DFT results

[hybrid DFT (HSE06)] SnGeSe2, ultrathin sheet, +3.2% uniaxial strain in its plane, at right angles to a shortest lattice vector, other dimensions held (remark: doubtful): ionization energy = 4.5 eV
[DFT-PBE] WSeTe, ultrathin sheet: ionization energy = 4.8 eV
[WC] W2Se3S, sheet: ionization energy = 5.3 eV
[DFT-PBE] tin monotelluride (SnTe), ultrathin sheet: ionization energy = 4.1 eV
[DFT-PBE] WMoSe4, ultrathin sheet: ionization energy = 5.2 eV
[DFT-PBE] Ga4Te2SeS, ultrathin sheet, +2% uniaxial strain along a shortest lattice vector, other dimensions held (remark: doubtful): ionization energy = 5.6 eV
[WC] Zr4SSe7, ultrathin sheet, -1.5% biaxial strain in its plane: ionization energy = 5.6 eV
[DFT-PBEsol] HfS2, sheet: ionization energy = 6.3 eV
[DFT-PBE] gallium monosulfide (GaS), ultrathin sheet, -1.2% biaxial strain in its plane: ionization energy = 6.3 eV
[DFT (r2SCAN)] InGaSe2, ultrathin sheet (remark: doubtful): ionization energy = 6.3 eV
[DFT (r2SCAN)] arsenic(III) selenide (As2Se3), ultrathin sheet: ionization energy = 5.6 eV
[HSE06@PBE] MoWS4, ultrathin sheet: ionization energy = 6.0 eV
[PBEsol+D3] Bi4SeTe5, ultrathin sheet, +1% uniaxial strain along a shortest lattice vector (remark: doubtful): ionization energy = 5.7 eV
[DFT-PBE] stannous oxide (SnO), ultrathin sheet: ionization energy = 5.0 eV
[DFT-PBEsol] GaSe, sheet: ionization energy = 5.9 eV
[DFT-PBE] PtSSe, ultrathin sheet (remark: doubtful): ionization energy = 6.3 eV